## cubic Au2 Ga1 Zr1 (space group Fm-3m), copper substitutional on gold (Cu<sub>Au</sub>), 1 in 16
DFT-PBEsol results
density of states within about 0.4 eV of the Fermi level: 0.360 states/eV per atom

## rhombohedral Al1 Cu2 Ir1 Sc4 (space group R-3m)
DFT-PBEsol results
remark: without LO-TO splitting
highest zone-center phonon: 314 cm⁻¹